compound, case, method, remark, electrostatic potential step ΔV (upper minus lower vacuum) [V]
BN/Al2Se3 heterobilayer with polar α-In2Se3-type Al2Se3, "√7×√7 on √3×√3 cells, rotated by 11°, the polar layer strained to fit, the polar layer's dipole towards BN, which lies on its fourfold side", HSE06-D3(BJ) on r2SCAN+rVV10 geometries, not checked against measurements, 2.012
1L-MoS2 on polar 1L-CuBiP2S6, "2×2 on 1×1 cells, the polar layer strained to fit, the polar layer's dipole away from MoS2, which lies on its side without the Cu", HSE06-D3(BJ) on r2SCAN+rVV10 geometries, not checked against measurements, -0.310
GaSe-type AlS monolayer on a polar α-In2Se3 monolayer, "2×2 on √3×√3 cells, rotated by 30°, the polar layer strained to fit, the polar layer's dipole towards GaSe-type AlS, which lies on its fourfold side", HSE06-D3(BJ) on r2SCAN+rVV10 geometries, not checked against measurements, 1.403
monolayer InSe on a polar monolayer of α-In2Se3-type Al2Te3, "1×1 on 1×1 cells, the polar layer strained to fit, the polar layer's dipole away from InSe, which lies on its sixfold side", HSE06-D3(BJ) on r2SCAN+rVV10 geometries, not checked against measurements, -1.522
1L-MoS2 on polar 1L-CuInP2S6, "2×2 on 1×1 cells, the polar layer strained to fit, the polar layer's dipole away from MoS2, which lies on its side without the Cu", HSE06-D3(BJ) on r2SCAN+rVV10 geometries, not checked against measurements, -0.516